First-principles data

With r²SCAN, we obtain for polar orthorhombic (Pca21) Hf0.5Zr0.5O2 with Sb on 12.5% of the cation sites and compensating vacancies on 3.12% of the O sites (stress-free, one quasi-random Hf14Zr14Sb4O62 cell, single domain, axis 1 the long one and 3 along the polarization as counted from fluorite) (remark: not checked against measurements) an elastic constant C$_{44}$ of 75 GPa, an elastic constant C$_{55}$ of 32 GPa and an elastic constant C$_{66}$ of 90 GPa.